According to r2SCAN+SOC, Cu2BeSiS3Se (space group Cm) has a formation energy of -0.65 eV/atom.